## HfGeN2 in P4/mmm
SevenNet-0 (machine-learned potential) results
elastic constant C44: 36.81 GPa
Poisson's ratio (Hill average): 0.365
longitudinal speed of sound in a polycrystal: 5.723 km/s
transverse speed of sound in a polycrystal: 2.639 km/s
elastic Debye temperature: 388.3 K

## V2IrNiSi2 in R3m
PET-OMat-S (machine-learned potential) results
elastic constant C44: 14.69 GPa
Poisson's ratio (Hill average): 0.410
longitudinal speed of sound in a polycrystal: 5.172 km/s
transverse speed of sound in a polycrystal: 2.023 km/s
elastic Debye temperature: 276.3 K

## TiO2 in P42/mnm, on the lattice of SnO2
PET-MAD-S 1.6 (machine-learned potential) results
elastic constant C44: 95.44 GPa
Poisson's ratio (Hill average): 0.196
longitudinal speed of sound in a polycrystal: 7.950 km/s
transverse speed of sound in a polycrystal: 4.891 km/s
elastic Debye temperature: 700.2 K
expt.: unstrained TiO2 (phase not stated): Poisson's ratio = 0.28 (polycrystal, 298 K), longitudinal speed of sound = 9.26 km/s (298 K); unstrained TiO2 (rutile, P42/mnm): transverse speed of sound = 5.14 km/s (polycrystal, Hill average from single-crystal data), Debye temperature = 752 K (350 to 700 K, calorimetric, average from high-temperature heat capacity, heat capacity Debye fit)

## B2 AlSc
GGA-PBEsol results
elastic constant C44: 96.78 GPa
Poisson's ratio (Hill average): 0.272

## hexagonal tantalum zirconium nitride (TaZrN2) in No. 187
PET-OMat-S (machine-learned potential) results
elastic constant C44: 139.6 GPa
Poisson's ratio (Hill average): 0.236
longitudinal speed of sound in a polycrystal: 6.762 km/s
transverse speed of sound in a polycrystal: 3.974 km/s
elastic Debye temperature: 579.5 K

## IrNi2Cu2 in R-3m
PET-OMat-S (machine-learned potential) results
elastic constant C44: 75.55 GPa
Poisson's ratio (Hill average): 0.300
longitudinal speed of sound in a polycrystal: 5.097 km/s
transverse speed of sound in a polycrystal: 2.722 km/s
elastic Debye temperature: 393.5 K

## tetragonal indium gallium aluminum nitride (InGa3Al2N6) in No. 115
MACE-MPA-0 (machine-learned potential) results
elastic constant C44: 123.6 GPa

## tetragonal MnFePd3Ni3 intermetallic in No. 99
MACE-MPA-0 (machine-learned potential) results
elastic constant C44: 106.7 GPa

## Cs3NbO8 in I-42m
MACE-MPA-0 (machine-learned potential) results
elastic constant C44: 11.38 GPa
Poisson's ratio (Hill average): 0.326
longitudinal speed of sound in a polycrystal: 3.338 km/s
transverse speed of sound in a polycrystal: 1.698 km/s
elastic Debye temperature: 208.7 K

## tetragonal FeCo2Pd intermetallic in No. 123
PET-OMat-S (machine-learned potential) results
elastic constant C44: 115.3 GPa
Poisson's ratio (Hill average): 0.303
longitudinal speed of sound in a polycrystal: 5.370 km/s
transverse speed of sound in a polycrystal: 2.856 km/s
elastic Debye temperature: 411.1 K

## titanium mononitride (TiN)
r²SCAN results
elastic constant C44: 177.2 GPa
Poisson's ratio (Hill average): 0.224
longitudinal speed of sound in a polycrystal: 10.20 km/s
transverse speed of sound in a polycrystal: 6.079 km/s
elastic Debye temperature: 945.0 K
expt.: C44 = 170 GPa (cubic), Poisson's ratio = 0.19 (polycrystal, 298 K), longitudinal speed of sound = 9.4 km/s (Brillouin scattering), transverse speed of sound = 5.72 km/s (Brillouin scattering), Debye temperature = 650 K

## trigonal manganese nickel oxide (Mn2NiO3) in No. 164
rigid-ion Morse (force field) results
elastic constant C44: 88.21 GPa
Poisson's ratio (Hill average): 0.254
longitudinal speed of sound in a polycrystal: 6.710 km/s
transverse speed of sound in a polycrystal: 3.856 km/s
elastic Debye temperature: 585.7 K